Calculated properties

According to HSE06, Ga on Mg's site next to Li on Mg's site in MgO (Fm-3m) (charge +1, spin 1/2, about Cs symmetry, nucleus: O with 5 Mg at 2.06 to 2.10 Å and 1 Li at 2.10 Å, 2.98 Å from the atom with the most spin, mean of 2 alike) (remark: HSE06, which gave the structure, may spread the hole too far) has an isotropic ¹⁷O hyperfine constant A_iso of -4.55 MHz, a ¹⁷O anisotropic HFCC A_aniso (A∥ = A_iso + 2A_aniso) of -9.14 MHz, a ¹⁷O quadrupolar coupling constant C_Q of -1.05 MHz, a quadrupolar asymmetry parameter η_Q of 0.25, a ∫(ρ↑ − ρ↓) dV over the atom's Voronoi cell of 0.054 electrons and an atomic s spin population ρ_s (PAW sphere) of 0.001 electrons.
At the HSE06 level, Si_i point defect near the SiO2-on-Si3N4 interface (1.8 Å into the amorphous SiO2 from interface 1, bonded to 1 N + 2 O + 1 Si at charge +2, bonded to 2 O + 2 Si at charge 0, Fermi level at the VBM of amorphous Si3N4, against Si) (remark: one site in one model; includes a wider rearrangement of the stack; the defect moves or rebonds away from this site; not converged with the cell's size; not checked against measurements) shows a defect formation energy in charge state +2 of -1.29 eV.
According to rev-vdW-DF2, CH2C(CH2)NH2 on Si-terminated NiSi2(111) with 15.6 preadsorbed Si atoms per nm² (slab area 1.15 × 10⁻¹⁴ cm² per cell) (remark: the surface itself rearranges; the layer rearranges into a lower form than its reference) has a q_ads (Bader) of -0.65 e, a work function change upon adsorption, ΔΦ of -1.34 eV and a largest harmonic frequency of the adsorbed species of 3400 cm⁻¹.
According to r2SCAN on HSE06 geometries, Sn on C's site next to a vacancy of C in C (Fd-3m) (charge 0, spin 1, about D3d symmetry, nucleus: C with 4 C at 1.52 to 1.55 Å, 2.4 Å from the atom with the most spin, mean of 12 alike) (remark: in a test radical the isotropic part was over 25% off the all-electron value) has an isotropic ¹³C hyperfine coupling constant of 5.32 MHz and a dipolar part of the ¹³C hyperfine interaction, (A∥ − A_iso)/2 of 1.26 MHz.
At the ωB97M-V//ωB97X-D3(BJ) level, the product complex of the gas-phase protolysis Rh(acac)(cod) + (CH3)3CNH2 → Rh((CH3)3CNH)(cod) + Hacac (singlet; Hacac: acetylacetone (enol), acac: acetylacetonate, cod: 1,5-cyclooctadiene) (remark: not checked against measurements) shows a relative enthalpy at 298 K (vs. separated reactants) of 106.1 kJ mol⁻¹.
According to r²SCAN, polar orthorhombic (Pca21) HfO2 with Ba on 6.25% of the cation sites and compensating vacancies on 3.12% of the O sites ((001) film at -2% biaxial strain, one quasi-random Hf30Ba2O62 cell, single domain, axis 1 the long one and 3 along the polarization as counted from fluorite) (remark: not checked against measurements) has a substrate-clamped piezoelectric constant d33,f in the out-of-plane direction of -2.10 pm/V.
At the HSE06 level, Co on Sn's site in rutile SnO2 (P42/mnm) (charge -1, spin 2, about D2h symmetry, nucleus: Co with 6 O at 2.01 to 2.04 Å, part of the defect and with the most spin) (remark: transition-metal guests' couplings missed their lab check; the orbital term is left out, and may be large) shows a principal component of A(⁵⁹Co) with the smallest absolute value of -77.9 MHz, a ⁵⁹Co principal hyperfine coupling constant (second largest in magnitude) of -204 MHz, a largest-magnitude ⁵⁹Co principal HFCC A_ii of -234 MHz and a core spin-polarization correction to the ⁵⁹Co isotropic hyperfine parameter a_iso of -213 MHz.
At the binary-encounter-Bethe (BEB) theory on G0W0 levels//ωB97X-D3(BJ) level, gaseous SeHMe (name: hydrido(methyl)selenium) (remark: this method missed its lab check) shows a maximum of the total ionization cross section σ_ion(E) for electron collisions of 8.23 Å².
At the HSE06 level, V_O near the m-HfO2(001)/a-SiO2 interface (2.2 Å into the amorphous SiO2 from interface 1, total charge 0, reaction: among the atoms of Si-Si + NH3, a step that breaks Si-Si and N-H and forms Hf-O, Hf-N, Hf-O, Si-O and Si-H) (remark: one path at one site in one model; a more direct path may be much lower; not checked against measurements) shows an apparent activation energy relative to the separated neutral site and gas-phase NH3 of 0.68 eV.
At the transition-state theory on RPBE//r2SCAN+rVV10 level, the reaction Si-H* + InMe3 → Si-InMe2* + CH4 (ligand exchange on a hydrogen-ended surface) on 4H-SiC(0001), with one H on each top Si atom (0.98 nm² cell) (remark: not checked against measurements; on the hexagonally stacked one of this polytype's two terraces) shows a log10 reaction rate (s⁻¹ per free site, from the gas, 1 Torr, 100 °C) of -30.2, a log10 reaction rate (s⁻¹ per free site, from the gas, 1 Torr, 200 °C) of -23.9, a log10 reaction rate (s⁻¹ per free site, from the gas, 1 Torr, 300 °C) of -19.7 and a log10 reaction rate (s⁻¹ per free site, from the gas, 1 Torr, 400 °C) of -16.7.
At the r²SCAN level, an O atom (bonded to 1 In, 1 Ga and 2 Zn; 3.65 Å from the defect) at interstitial H (charge +1; as a hydroxyl; nearest metals Zn at 2.4 Å, Zn at 2.4 Å, In at 2.6 Å, Ga at 2.7 Å and In at 2.9 Å) in amorphous oxide with a metal composition of In:Ga:Zn = 5:1:6 (remark: such values missed their lab check; a learned potential made the glass) shows a C_Q(¹⁷O) of -3.20 MHz and a η_Q of 0.71.
According to HSE06, an O atom (bonded to 2 Ga at 1.81 to 1.82 Å with an angle of 151°; 1.9 Å from the defect's centre; 3.9 Å into the amorphous InGaZnO4 from the interface) at a Ga vacancy with added 2 H (charge -1; 2.4 Å into the amorphous InGaZnO4 from the interface) in a stack of a-SiO2-coated a-InGaZnO4 (remark: one small model of the interface; includes a wider rearrangement of the stack; atoms move off their sites) has a ground-state O partial charge from intrinsic atomic orbitals of -0.81 e.
According to ωB97M-V/C-PCM//B3LYP-D4, the oxidation of the germanium model compound Ge(OH)3–GeH3 at its Ge–Ge bond by the ClO⁻ anion in water (microsolvated by 3 additional waters, 1 mol/L etchant, concerted oxidation) (remark: this method missed its lab check; the change with temperature is unreliable; only the oxidant's O transfer was searched, and its Cl transfer may be much faster; ωB97M-V's barriers for Ge and SiGe are far above those from measured etch rates) has a base-10 logarithm of the per-bond Eyring rate in s⁻¹ at 80 °C and an etchant concentration of 1 mol L⁻¹ of 0.9.
At the PBEsol on HSE06 geometries level, the Bi_Hf defect in monoclinic HfO2 (charge 0, spin 1/2, about C1 symmetry, nucleus: Hf with 7 O at 2.03 to 2.24 Å, 3.93 Å from the atom with the most spin) (remark: this charge is never the stable one) shows a ∫(ρ↑ − ρ↓) dV over the atom's Voronoi cell of 0.007 electrons.
According to r²SCAN, an O atom (bonded to 3 In and 1 Zn; 2.81 Å from the defect) at an O vacancy (charge +2; the missing O was bonded to 2 In and 2 Zn; nearest metals Zn at 2.3 Å, In at 2.3 Å, In at 2.4 Å, Zn at 2.9 Å and Zn at 3.2 Å) in amorphous oxide with a metal composition of In:Ga:Zn = 1:1:2 (remark: such values missed their lab check; a learned potential made the glass; includes a lasting rearrangement of the glass) has a C_Q(¹⁷O) of 1.91 MHz and a η_Q of 0.63.
According to harmonic transition-state theory on rev-vdW-DF2, the reaction H2* → 2 H* on Mo(321) precovered with 1.8 PhEt per nm² (1.67 nm² cell, PhEt: ethylbenzene) (remark: this method missed its lab check on clean surfaces' barriers) has a log10 of the reverse rate coefficient in s⁻¹ per surface site at 300 °C, for unit coverages of the reacting species of 3.0 and a log₁₀ of the reaction probability per gas-surface collision at 300 °C, without blocking by the layer of 0.0.
At the r²SCAN level, the Se_O defect in bixbyite In2O3 (Ia-3) (net magnetization 1 μB (q = +3), 0 μB (q = +2), metastable geometry for q = +3) (remark: it has rearranged away from the named sites; one charge is never the lowest (negative U); one charge would lose its carrier to a band; from an extrapolated curve; such barriers missed their lab check, and real ones can be far lower) shows an electron capture barrier from Marcus theory (initial charge state +3) of 1.23 eV.
According to RPBE at r2SCAN's lattice, the Si_Ga defect in zinc blende GaP (charge +1, Td symmetry, local vibrational mode: the only one, 3-fold degenerate) has a harmonic vibrational frequency (64-site supercell, single k-point) of 462 cm⁻¹.
According to HSE06 on r2SCAN geometries, a Zn atom (bonded to 4 O; 3.64 Å from the defect) at interstitial H (charge -1; as H on metal; nearest metals Zn at 1.7 Å, Ga at 1.9 Å, Zn at 2.1 Å, Ga at 2.4 Å and Zn at 2.9 Å) in amorphous oxide with a metal composition of In:Ga:Zn = 1:3:6 (remark: such values missed their lab check; a learned potential made the glass; usually not the lowest form at this charge) has a zinc-67 quadrupolar coupling C_Q of 29.5 MHz.
At the r2SCAN+rVV10 level, Re on Sb's site in BiSbTe3 (P2/m) (an ordered alloy) shows a Re–Te nearest-neighbour bond length for charge +1 of 2.75 Å, a magnitude of the Re displacement from its lattice site for defect charge +1 of 0.19 Å, a Re–Te nearest-neighbour bond length for charge 0 of 2.71 Å and a magnitude of the Re displacement from its lattice site for defect charge 0 of 0.16 Å.
According to DD-r2SCAN, the F_O-V_Ga complex in beta-Ga2O3 (C2/m) (CN(Ga site) = 4 O at 1.84 Å on average, CN(O site) = 3 Ga at 1.91 Å on average, total moment 3 μ_B in the +1 charge state and 2 μ_B in the 0 charge state, using the metastable structure of the 0 charge state) (remark: the spin is unsure; from an extrapolated curve; such barriers missed their lab check, and real ones can be far lower) has a classical activation energy for electron capture at charge +1, from the CC diagram of 0.80 eV.
According to HSE06, the B_Si-V_Si complex in zinc blende GeSi (chemically ordered alloy, total spin moment of 1 μ_B in the 0 charge state and 2 μ_B in the -1 charge state) (remark: the spin is unsure) has an acceptor level (0/-) above E_v of 0.40 eV and an acceptor level (0/-) below E_c of 0.70 eV.
According to r2SCAN+rVV10//rev-vdW-DF2, the reaction RhH(CO)4* → Rh(CO)4* + H* on Rh(111) (remark: the same calculation in rev-vdW-DF2 missed its lab check; it probably has a faster way to split; the slab's lower magnetic state isn't used) has a transition-state energy referenced to the vapor-phase reactant of -4.35 eV.
According to HSE06, the C_N-Zr_Al complex in 2H-AlN (Q = -1, S = 1/2, point group ~Cs) has a total aluminum spin population of 0.26 electrons, a total carbon spin population of 0.03 electrons, a total nitrogen spin population of 0.23 electrons and a total zirconium spin population of 0.49 electrons.
At the DD-PBE0 on HSE06 geometries level, the Fe_Ga-Mg_Ga complex in alpha-GaN (charge -1, spin 5/2, about Cs symmetry, nucleus: Mg with 4 N at 2.03 to 2.05 Å, part of the defect, 3.16 Å from the atom with the most spin) shows a ∫(ρ↑ − ρ↓) dV over the atom's Voronoi cell of 0.009 electrons.
According to ωB97M-V//ωB97X-D3(BJ), the gas-phase formation of Mo(HCOO)F4 and HF from MoF5 and HCOOH by protonolysis (remark: this method missed its lab check on transition metals' reaction enthalpies) has a Δ_rH(298 K) of -20.8 kJ mol⁻¹, a ΔG_r at 1 bar and 100 °C of -3.4 kJ mol⁻¹, a ΔG_r at 1 bar and 200 °C of 0.5 kJ mol⁻¹, a ΔG_r at 1 bar and 300 °C of 4.2 kJ mol⁻¹ and a ΔG_r at 1 bar and 400 °C of 7.7 kJ mol⁻¹.
At the HISS level, the Sn_Zn-H_i complex in wurtzite OZn (net magnetization 0 μB (q = +3), 1 μB (q = +2), metastable geometry for q = +3) (remark: one charge is never the lowest (negative U); the pair isn't bound at some charges; one vibration describes it poorly; such barriers missed their lab check, and real ones can be far lower) shows a classical hole-capture energy barrier from the crossing of the configuration-coordinate curves, initial charge +2 of 0.00 eV.
At the r2SCAN+rVV10 level, Pd/Ge(100)-p(2×2) (single adatom, clean surface with buckled dimers) (including reactions with the surface) (remark: this method missed its lab check; an atom lies within the surface; it reacts with the surface, and a lower structure may well be missing) shows an E_b = E_slab + E_atom − E_slab+atom of 4.48 eV.
At the PBE0-D3(BJ)//ωB97X-D3(BJ) level, the gas-phase oxidative addition Ir[MeNC(Me)NMe](CO) + CH3CH2I → Ir[MeNC(Me)NMe](C2H5)I(CO) (Me-amd: N,N'-dimethylacetamidinate) (remark: the same calculation in ωB97M-V missed its lab check on transition metals' reaction enthalpies) shows a Δ_rH(298 K) of -246.9 kJ mol⁻¹.
At the HSE06 level, the La_Zr-Sc_Zr complex in baddeleyite (O2Zr) (charge -1, spin 1/2, about C1 symmetry, nucleus: O with 1 O at 2.12 Å, 3 Zr at 2.18 to 2.21 Å and 1 Sc at 2.66 Å, 2.12 Å from the atom with the most spin) (remark: this charge is never the stable one) shows an isotropic ¹⁷O hyperfine constant A_iso of -77.3 MHz, a ¹⁷O anisotropic HFCC A_aniso (A∥ = A_iso + 2A_aniso) of -76.6 MHz, a ¹⁷O quadrupolar coupling constant C_Q of -7.07 MHz, a quadrupolar asymmetry parameter η_Q of 0.13, a ∫(ρ↑ − ρ↓) dV over the atom's Voronoi cell of 0.471 electrons and an atomic s spin population ρ_s (PAW sphere) of 0.012 electrons.
At the HSE06 on r2SCAN geometries level, an O atom (of a hydroxyl; neighbours Zn at 2.03 Å (which has 3 O), Zn at 2.10 Å (3 O), Zn at 2.10 Å (4 O); H at 1.010 Å; 1.01 Å from the defect) at interstitial H (charge -1; as a hydroxyl; nearest metals Zn at 2.5 Å, Ga at 2.7 Å, Zn at 2.7 Å, In at 2.9 Å and In at 2.9 Å) in amorphous oxide with a metal composition of In:Ga:Zn = 2:1:3 (remark: such values missed their lab check; a learned potential made the glass; it may ionize in a larger cell; metals trap two of the electrons, and in HSE06 such forms are almost never as stable as charge +1; includes a lasting rearrangement of the glass) shows a C_Q(¹⁷O) of -4.73 MHz and a η_Q of 0.34.
According to r²SCAN, an In atom (bonded to 6 O; 3.59 Å from the defect) at an O vacancy holding one H (charge +1; as H on metal; the missing O was bonded to 2 In and 1 Ga; nearest metals Ga at 1.8 Å, In at 2.1 Å, In at 2.6 Å, In at 3.2 Å and In at 3.7 Å) in amorphous oxide with a metal composition of In:Ga:Zn = 3:1:1 (remark: such values missed their lab check, which had only other elements; a learned potential made the glass) has a ¹¹⁵In quadrupole coupling C_Q (eQV_zz/h) of -78 MHz and a η_Q of 0.86.